DFT results

crystal & symmetry & case & functional & result \\
\hline
RuCuZn₂ & C2/m, no. 12 & neutral Zn_Cu defect, supercell of 36 atoms & r2SCAN+rVV10 & near-Fermi-level density of states (DOS, window half-width ≈ 0.4 eV) 0.530 states/eV per atom \\
Ba₂Zn₂Al & C2/m, no. 12 & Au_Zn defect (9-fold site), substitution level 1/12 & PBEsol & near-Fermi-level density of states (DOS, window half-width ≈ 0.4 eV) 0.772 states/eV per atom \\
CoV & Pm-3m & Fe substituting for Co, 1 in 16 & PBEsol & near-Fermi-level density of states (DOS, window half-width ≈ 0.4 eV) 1.239 states/eV per atom; spin polarisation near the Fermi level 41.74 %; net μ_spin per cell 28.41 μ_B; maximum local spin moment 1.234 μ_B \\
MgYCu₂ & Fm-3m, no. 225 & Sc_Y defect, substitution level 1/8 & PBEsol & near-Fermi-level density of states (DOS, window half-width ≈ 0.4 eV) 0.646 states/eV per atom \\